We ran ωB97M(2)//PBE0-D3(BJ) on the gas-phase reaction Si(NiPr2)(OMe)3 → Si(NHiPr)(OMe)3 + propene (remark: not checked against measurements) and found that its reaction enthalpy at 298 K is 64.3 kJ/mol.
When orthorhombic Li7Sn2 (space group Cmmm) (r2SCAN structure, axes c < a < b) is calculated with r2SCAN+SOC + Boltzmann transport with a constant mean free path (remark: the same calculation in r2SCAN missed its lab check; so anisotropic that a polycrystal's value can lie far from the mean), the apparent carrier density from the size of the mean Hall coefficient at 295 K is 0.633 ×10²² cm⁻³ and the Hall mobility at 295 K per nm of mean free path is 2.02 cm²/(V s).
We ran HSE06 hybrid DFT on O-vacancy defect near the interface of an amorphous HfO2 film on amorphous InGa3Zn2O8 (0.7 Å into the amorphous InGa3Zn2O8 from interface 2) (remark: one site in one model; a metastable level; the glass itself may hold the carrier; this method missed its lab check) and found that its transition level above valence band of amorphous InGa3Zn2O8 (+1/0) is 2.61 eV.
We ran RPBE//rev-vdW-DF2 on the reaction CH3C(CH2)C(CH2)(CH3)O* → dmbd* + O* on Ru(10-11) (dmbd: 2,3-dimethylbutadiene) (remark: not checked against measurements) and found that its reaction energy (each species adsorbed separately) is -1.24 eV.
When a bismuth-for-indium substitution in bixbyite In2O3 (in its lowest form at each charge) is calculated with HSE06 hybrid DFT (remark: not checked against measurements), the lowest principal value of the elastic dipole (positive if it expands the crystal) (charge 0) is 8.3 eV, the middle principal value of the elastic dipole (positive if it expands the crystal) (charge 0) is 10.4 eV and the highest principal value of the elastic dipole (positive if it expands the crystal) (charge 0) is 11.7 eV.
When the gas-phase dissociation SiHF2 → SiHF + F is calculated with r2SCAN-D4//ωB97X-D3(BJ) (remark: not checked against measurements), the bond dissociation energy at 0 K is 5.50 eV.
When the scandium self-interstitial in orthorhombic ScSi (space group Cmcm) is calculated with r2SCAN meta-GGA (remark: not checked against measurements; uses lower magnetic states in which it wasn't relaxed), the effective formation energy (stoichiometric crystal at 300 °C) is 5.76 eV.
We ran transition-state theory on r2SCAN+rVV10 on the reaction SiH2(g) + H* → SiH3* (insertion in a surface bond) at a surface Si atom at a step's edge on H-terminated 4H-SiC(000-1) with bilayer steps (2.62 nm² cell) (remark: not checked against measurements) and found that its log10 of the rate constant of crossing the barrier in s⁻¹ (from the adsorbed state, 1100 °C) is 12.0, its log10 of the rate constant of crossing the barrier in s⁻¹ (from the adsorbed state, 1350 °C) is 12.1 and its log10 of the rate constant of crossing the barrier in s⁻¹ (from the adsorbed state, 1600 °C) is 12.2.
When the reaction SiH3(NiPr2) → C6H16NSi* + H* (by C-H scission; SiH3(NiPr2) = (diisopropylamino)silane) at a full inhibitor layer of butanethiol (bound by BuSH → C4H9S* + ½ H2; 6.1 per nm²) on bare (111) face of copper (1.48 nm² cell, gas at 10 Pa) is calculated with transition-state theory on rev-vdW-DF2//r2SCAN+rVV10 (remark: not checked against measurements; a surface atom is drawn up, over an unknown barrier; from a constrained structure, not a true saddle; with estimated vibrations), the log10 of the rate constant of the reaction from the adsorbed state in s⁻¹ (250 °C) is -34.1.
When a shorted Hf0.5Zr0.5O2-based FeCAP (Pca21 phase, (001) orientation) with CoSi2(001) electrodes terminated by cobalt (8 cation planes thick, ordered alloy, fluorite-type CoSi2 strained to fit the film, abrupt single-domain model, polarization counted from cubic fluorite, at the interface that the polarization points away from) is calculated with r2SCAN+rVV10 (remark: not checked against measurements; the electrode is strained by up to 5.1%), the areal density of contacts from the film's Zr to the electrode's Co is 11.4 per nm², the shortest length of contacts from the film's Zr to the electrode's Co is 3.24 Å and the mean length of contacts from the film's Zr to the electrode's Co is 3.45 Å.
When a free-standing (100) film of 8 cation layers cut from tetragonal (P42/nmc) Hf0.5Zr0.5O2 (indexed on a 3.6 × 3.6 × 5.2 Å cell, Hf and Zr in alternate planes, at -3% biaxial strain, bare) is calculated with r2SCAN+rVV10 (remark: not checked against measurements), the in-plane stress along the cell's 5.03 Å edge (of the equally strained bulk crystal, positive if tensile) is -5.43 GPa, the in-plane stress perpendicular to the cell's 5.03 Å edge (of the equally strained bulk crystal, positive if tensile) is -5.95 GPa and the in-plane shear stress magnitude along the cell's 5.03 Å edge (of the equally strained bulk crystal) is 0.03 GPa.
We ran harmonic transition-state theory on rev-vdW-DF2 on the decomposition of surface-bound MoO2(C2H5)I to surface-bound MoO2(C2H4)I and hydrogen adatom on Mo(110) (remark: this method missed its lab check on barriers) and found that its log10 of the forward rate constant in s⁻¹ (200 °C) is 7.9, its log10 of the forward rate constant in s⁻¹ (300 °C) is 8.7, its log10 of the forward rate constant in s⁻¹ (400 °C) is 9.2 and its log10 of the backward rate constant in s⁻¹ (300 °C, per site at unit coverages) is 2.8.
When Co on Si's site in diamond cubic Si (space group Fd-3m) (charge -1, spin 1, about Cs symmetry, nucleus: Si with 1 Co at 2.33 Å and 3 Si at 2.34 to 2.37 Å, 2.33 Å from the atom with the most spin) is calculated with HSE06 hybrid DFT (remark: rough, as it's sensitive to the k-mesh; the isotropic part lacks core polarization), the isotropic ²⁹Si hyperfine coupling a is 61.9 MHz and the axial ²⁹Si hyperfine coupling b (A∥ = a + 2b) is 10.6 MHz.
We ran r2SCAN ΔSCF on an In atom (neighbours O at 2.06, 2.09, 2.15, 2.17 and 2.19 Å; nearest metal Zn at 2.98 Å; 2.52 Å from the defect) at interstitial H (charge +1; as a hydroxyl; nearest metals In at 2.5 Å, In at 2.7 Å, In at 2.7 Å, Zn at 2.8 Å and Zn at 3.0 Å) in amorphous In-Ga-Zn-O (In:Ga:Zn = 5:1:6) (remark: not checked against measurements; a learned potential made the glass; without the cell's charged background, about 0.2 eV higher per unit of positive charge) and found that its core-level In 3d binding-energy shift (relative to its element's mean in the defect-free film) is 0.17 eV.
When gaseous RhF(NH2) (name: amidofluororhodium) is calculated with B2GP-PLYP-D3(BJ)//ωB97X-D3(BJ) (remark: a ground state's spin is unsure), the electronic energy of the doublet relative to the quartet is 0.07 eV.
We ran HSE06 (partly with r2SCAN force constants) + T-matrix and Boltzmann transport on a hydrogen interstitial in B3 AlSb (charge -1, no free-carrier scattering, 1e20 defects/cm³) (remark: the same calculation in r2SCAN missed its lab check on dopants that give free carriers; the defect's scattering is probably a little low; rough, as an atom is too loosely held to be harmonic) and found that its mean phonon-defect scattering rate from the force-constant change alone (0.5 THz) is 0.039 ns⁻¹, its mean phonon-defect scattering rate from the force-constant change alone (1 THz) is 0.89 ns⁻¹, its mean phonon-defect scattering rate from the force-constant change alone (1.5 THz) is 22 ns⁻¹, its mean phonon-defect scattering rate from the force-constant change alone (2 THz) is 46 ns⁻¹ and its mean phonon-defect scattering rate from the force-constant change alone (3 THz) is 55 ns⁻¹.
We ran transition-state theory on r2SCAN-D4//PBE0-D3(BJ) on the gas-phase reaction HfCp(OiPr)3 → HfCp(OH)(OiPr)2 + propene (remark: not checked against measurements) and found that its log10 of the high-pressure rate constant in s⁻¹ (200 °C) is -13.2, its log10 of the high-pressure rate constant in s⁻¹ (300 °C) is -8.4 and its log10 of the high-pressure rate constant in s⁻¹ (400 °C) is -5.1.
We ran harmonic transition-state theory on RPBE//rev-vdW-DF2 on the decomposition of surface-bound CH3CH(CH2)OH to surface-bound CH3C(CH2)OH and hydrogen adatom on Ni(111) and found that its log10 of the forward rate constant in s⁻¹ (200 °C) is 7.7, its log10 of the forward rate constant in s⁻¹ (300 °C) is 8.6, its log10 of the forward rate constant in s⁻¹ (400 °C) is 9.2 and its log10 of the backward rate constant in s⁻¹ (300 °C, per site at unit coverages) is 6.2.
When the gas-phase dissociation SiCl3(acac)⁻ → SiCl3⁻ + acac (acac: acetylacetonato) is calculated with ωB97M-V//ωB97X-D3(BJ) (remark: not checked against measurements), the dissociation energy at 0 K is 2.77 eV.
When a defect pair of the oxygen self-interstitial and a gallium antisite on the zinc site in monoclinic InGaZnO4 (space group P2/m) (Ga and Zn ordered in rows, charge 0, spin 1/2, about C1 symmetry) is calculated with PBEsol on HSE06 geometries (remark: this charge is never the stable one), the net spin on all the Ga atoms is 0.00 electrons, the net spin on all the In atoms is 0.00 electrons, the net spin on all the O atoms is 0.97 electrons and the net spin on all the Zn atoms is 0.03 electrons.
We ran r2SCAN meta-GGA on a titanium antisite on the silicon site in orthorhombic TiSi2 (space group Cmcm) (the 4c Si site whose nearest neighbor is Si at 2.38 Å) and found that its relaxation volume (216-site supercell) is 6.7 Å³, its distance from the defect atom to the nearest Si atom is 2.59 Å, its displacement of the Ti defect atom from the center of its site is 0.58 Å and its Bader charge of the Ti defect atom is 0.95 e.
We ran scalar-relativistic r2SCAN on a neutral Sn atom interacting with a neutral Cs atom in vacuum (lowest electronic state found, classical scattering by the repulsive part of the potential, Sn striking Cs at rest, by laboratory energy) (remark: not checked against measurements) and found that its nuclear stopping cross section (at 189 eV) is 578 eV Å², its nuclear stopping cross section (at 568 eV) is 1080 eV Å², its nuclear stopping cross section (at 1893 eV) is 2010 eV Å² and its nuclear stopping cross section (at 5680 eV) is 3210 eV Å².
When the band of the antisymmetric N-C stretch of CH3 bonded to N (mixed with the rock of CH3 bonded to N; one mode per cell) at the reacting site after the step O-H* + SiMe3(NMe2) → O-SiMe2(NMe2)* + CH4 on amorphous SiO2 with 4.1 OH per nm² (1.5 nm² cell) is calculated with r2SCAN+rVV10 (remark: one small patch, and a learned potential made the glass; noisy force constants; the product may have lower forms), the Cartesian force constant between the bond's two atoms (along the bond) is 18.3 eV/Å² and the share of the named motion in the band is 33 %.
We ran optB88-vdW//rev-vdW-DF2 on cleavage of fluorine from surface-bound SiClF, with SiCl and F both staying adsorbed, on CoSi2(111) terminated by silicon (remark: not checked against measurements) and found that its reaction energy (each species adsorbed separately) is 0.33 eV.
When gaseous IrI(CO) (name: carbonyliodoiridium) is calculated with CCSD(T)//ωB97X-D3(BJ) (remark: not checked against measurements; a ground state's spin is unsure; probably a little low, as the bonds to iodine come out too short), the vertical electron affinity is 3.24 eV.
We ran CCSD(T)//PBE0-D3(BJ) on the gas-phase reaction [GaH2(vinyl)]2 → 2 GaH2(vinyl) (remark: not checked against measurements) and found that its dissociation enthalpy at 298 K is 91.7 kJ/mol.
When a neutral He atom interacting with a neutral Cr atom in vacuum (lowest electronic state found) is calculated with scalar-relativistic r2SCAN, the energy of the next electron configuration found above the lowest (0.05 Å apart) is 0.01 eV, the energy of the next electron configuration found above the lowest (0.07 Å apart) is 0.12 eV, the energy of the next electron configuration found above the lowest (0.1 Å apart) is 0.46 eV, the energy of the next electron configuration found above the lowest (0.125 Å apart) is 0.77 eV, the energy of the next electron configuration found above the lowest (0.15 Å apart) is 0.39 eV and the energy of the next electron configuration found above the lowest (0.2 Å apart) is 0.51 eV.
When a Si dangling bond (backed by three Si, a model of the Pb1 centre) near the interface of SiO2 on (001) silicon (0.7 Å into the Si from interface 2) is calculated with r2SCAN meta-GGA (remark: one site in one model; the same calculation in HSE06 failed its lab check), the effective correlation energy U (charge 0) is 1.07 eV.
When a defect pair of a tin-for-hafnium substitution and a silicon-for-hafnium substitution in monoclinic HfO2 (charge 0) is calculated with r2SCAN meta-GGA (remark: such values missed their lab check), the initial-state O 1s binding-energy shift from the perfect crystal (one atom 1.0 Å from the defect's centre) is 0.85 eV, the initial-state O 1s binding-energy shift from the perfect crystal (one atom 1.7 Å from the defect's centre) is -0.01 eV, the initial-state O 1s binding-energy shift from the perfect crystal (one atom 2.4 Å from the defect's centre) is 0.40 eV, the initial-state O 1s binding-energy shift from the perfect crystal (one atom 2.5 Å from the defect's centre) is 0.55 eV, the initial-state O 1s binding-energy shift from the perfect crystal (one atom 2.7 Å from the defect's centre) is 0.26 eV and the initial-state O 1s binding-energy shift from the perfect crystal (one atom 2.8 Å from the defect's centre) is 0.19 eV.
When shear displacement of 1/2[1-10] across the (111) slip plane in cubic Ge (space group Fd-3m) (in the shuffle set, with 10×10²⁰ free holes per cm³) is calculated with r2SCAN meta-GGA, the slip vector length is 4.014 Å.
When randomly placed Si atoms on Ru sites in RuSi (space group Pm-3m) (11.8 per 100 lattice sites, or 24% of the Ru sites) is calculated with GGA-PBEsol (remark: the lattice partly rebuilt itself on relaxing; a cell changed shape, which a film might not allow; not fully relaxed), the root-mean-square displacement of the atoms from their lattice sites is 0.70 Å and the largest principal strain against the perfect crystal at equal volume (in any cell, uncertain by up to 2 points) is 4.6 %.
We ran r2SCAN-D4/SMD//B3LYP-D4 on aqueous-phase Si–H scission of Si(OH)2F-H by the OH⁻ ion (3 further explicit waters, etchant at 1 mol/L, an alternative to the lowest path found, associative path) (remark: this method missed its lab check) and found that its Gibbs energy barrier at 25 °C (largest rise from the reactants or any minimum reached first) is 43.2 kJ/mol.